First-principles data

BeCd3S2Te2 (No. 160) was studied in SevenNet-l3i5 (machine-learned potential), where its softest optical mode frequency at q = 0 (negative if unstable) equals 25.18 cm^-1.

Within MACE-MPA-0 (machine-learned potential), PtAg5 (No. 123) is found to have a mean atomic volume of 17.5 Å³/atom.

Within DFT (r2SCAN), the (001) surface of IrSiTe (P21/c) (8.7 Å film) is found to have a surface formation energy of 1.12 J m-2.

Within DFT (r2SCAN), a sheet of Ag2CrBr6 (No. 148) (2 monolayers) is found to have a near-Fermi-level density of states (DOS, window half-width ≈ 0.2 eV) of 0.737 states/eV per atom, a spin polarization near the Fermi level of 64.38 % and a largest local spin magnetic moment μ_spin of 3.043 μ_B.

Pb substituting for As in CsKAs2P (Fmmm) (1 in 12) was studied in DFT (PBEsol) (remark: doubtful: the moment doesn't fit the electron count, so bands are partly filled on this k-mesh), where its net μ_spin per cell equals 0.554 μ_B and its largest local spin magnetic moment μ_spin equals 0.060 μ_B.

Within rVV10, Sr2YSbO6(11-20) (No. 148) (11.7 Å slab) (remark: doubtful: it includes the strain energy of another functional's geometry) is found to have a surface formation energy of 1.38 J m-2.

Within HSE06+D3, a sheet of Hf2SSe3 (Pmn21) (3 layers) is found to have an average nearest-neighbor distance of 2.596 Å, a separation of the outermost nuclei along the surface normal of 15.96 Å and a mean interlayer distance of 6.399 Å.

Substitutional Ag on the Ti site in TiNb2C2 (No. 15) (1-in-6 replacement) was studied in BLYP, where its near-Fermi-level density of states (DOS, window half-width ≈ 0.4 eV) equals 0.486 states/eV per atom.

Within hybrid DFT (HSE06), CaMgSc2Zn4(10-10) (No. 166) (4.1 Å slab) is found to have a calculated energy band gap of 0.00 eV.

Within DFT (r2SCAN), a neutral Al-on-Sb antisite (site 3 of 3) in InAl4Sb5 (I-4m2) (30-atom cell) (remark: doubtful: the moment doesn't fit the electron count, so bands are partly filled on this k-mesh) is found to have a net μ_spin per cell of 1.524 μ_B and a largest local spin magnetic moment μ_spin of 0.239 μ_B.

Ga2Al3N4P (No. 119) was studied in DFT (r2SCAN), where its a equals 3.293 Å and its lattice parameter c equals 22.53 Å.

Within DFT (LDA), a (001) film of Ca3Ni4In4 (thickness: approx. 8 Å, indexing: ordered cell, substitution: Tl for outermost In) is found to have a calculated energy band gap of 0.00 eV.

TaNiGe(100) (No. 62) (9.3 Å slab) was studied in DFT (r2SCAN), where its surface formation energy equals 2.82 J m-2.

Within hybrid DFT (HSE06), CuBi3O6(110) (No. 10) (9.5 Å slab) is found to have a surface formation energy of 0.39 J m-2.

TiMnRhCo (No. 216) was studied in MACE-MPA-0 (machine-learned potential), where its bulk modulus B0 equals 193 GPa.

Substitutional Zn on the Ga site in Sc5Ga2Te (No. 69) (1-in-8 replacement) was studied in hybrid DFT (HSE06), where its substitution energy E_sub equals 0.72 eV.